DFT results

Mg3CuN [Pm-3m] by HSE06 -> calculated VBM–CBM gap 0.0 eV
Y₂MgO₄ [Cmce, No. 64] by HSEsol -> calculated VBM–CBM gap 5.6 eV